optB88-vdW//rev-vdW-DF2 run on CH3N(CH3)CHC(CH3)O adsorbed on Al/Cu-terminated η2-CuAl(001) (axes b < c < a) (remark: the same calculation in rev-vdW-DF2 missed its lab check) finished: formation energy with CH₄(g), H₂O(g), NH₃(g) and H₂(g) as reference species = 2.84 eV
HSE06 run on B on Si's site near the interface of pseudomorphic Si0.75Ge0.25 on Si(001), 2.0 Å into the Si from interface 1, at a site bonded to 4 Si, Fermi level at the VBM of Si0.75Ge0.25, against α-rhombohedral B and Si (remark: one site in one model; not checked against measurements) finished: E_f (q = -1) = 1.01 eV
rev-vdW-DF2 run on SiHI2 adsorbed on Ru/Si-terminated CsCl-type RuSi(110) precovered with 16.5 Ru per nm², 0.97 nm² cell (remark: this method missed its lab check on clean surfaces; the program warned about an electronic state; an adsorbed state may be short-lived) finished: formation energy E_f with respect to gaseous HI, SiH₄ and H₂ = -3.27 eV, shift in adsorption energy vs. the clean surface (positive if weaker) = 0.24 eV
r²SCAN+rVV10//rev-vdW-DF2 run on SiHCl/Rh(100) (remark: the same calculation in rev-vdW-DF2 missed its lab check) finished: formation energy E_f with respect to gaseous SiH₄, HCl and H₂ = -3.15 eV
r²SCAN+rVV10//rev-vdW-DF2 run on Ru(CH3NC(CH3)NCH2) adsorbed on Al/Ru-terminated RuAl(110) (remark: the same calculation in rev-vdW-DF2 missed its lab check; the slab's lower magnetic state isn't used) finished: ΔEf [Ru(s), CH₄(g), NH₃(g), H₂(g) reference] = 4.84 eV
r²SCAN+rVV10//rev-vdW-DF2 run on CH3O adsorbed on Ru(0001) precovered with 2.9 PF3 per nm², 1.02 nm² cell (remark: the same calculation in rev-vdW-DF2 missed its lab check on clean surfaces) finished: formation energy E_f with respect to gaseous CH₄, H₂O and H₂ = 0.32 eV, shift in adsorption energy vs. the clean surface (positive if weaker) = 0.00 eV
RPBE//rev-vdW-DF2 run on adsorbed NH on NiAl(110) (mixed Al/Ni termination, Al(CH₃) precoverage 7.5 nm⁻²), 0.94 nm² cell (remark: the same calculation in rev-vdW-DF2 missed its lab check on clean surfaces; an adsorbed state may be short-lived) finished: formation energy with NH₃(g) and H₂(g) as reference states = 0.92 eV, shift in adsorption energy vs. the clean surface (positive if weaker) = 0.74 eV
r2SCAN run on near-interface Zn_Hf in an a-HfO₂/a-In₃GaZn₂O₈ stack, 2.5 Å into the amorphous HfO2 from interface 2, at a site bonded to 7 O, Fermi level at the VBM of amorphous In3GaZn2O8, against hcp Zn and hcp Hf (remark: one site in one model; not checked against measurements) finished: E_f (q = -1) = 10.48 eV, E_f (q = -2) = 10.83 eV
rev-vdW-DF2 run on cyclo[CCH₂CH₂CHCHCH₂CH₂CH] adsorbed on the Ir(211) surface bearing 3.7 O per nm², 1.09 nm² cell (remark: this method missed its lab check on clean surfaces) finished: formation energy with CH₄(g) and H₂(g) as reference states = 6.36 eV, shift in adsorption energy vs. the clean surface (positive if weaker) = 1.09 eV
rev-vdW-DF2 run on adsorbed cyclic C(CH₃)CH₂CH₂CHCH on the HfN(100) surface exposing both Hf and N (remark: this method missed its lab check) finished: formation energy with CH₄(g) and H₂(g) as reference states = 4.39 eV
r²SCAN+rVV10//rev-vdW-DF2 run on atomic H adsorbed on Al/Co-terminated CoAl(110) precovered with 5.5 AlCl per nm², 0.91 nm² cell (remark: the same calculation in rev-vdW-DF2 missed its lab check on clean surfaces; the slab's lower magnetic state isn't used) finished: formation energy w.r.t. H₂ gas = -0.94 eV, shift in adsorption energy vs. the clean surface (positive if weaker) = -0.09 eV
r2SCAN run on interstitial H near the interface of SiO2 on 4H-SiC(11-20), 6.8 Å into the 4H-SiC from interface 1, bonded to 1 C + 1 Si at charge +1, bonded to 4 Si at charge -1, Fermi level at the VBM of 4H-SiC, against H2 molecules (remark: one site in one model; its depth differs with its charge; not checked against measurements) finished: E_f (q = -1) = 3.83 eV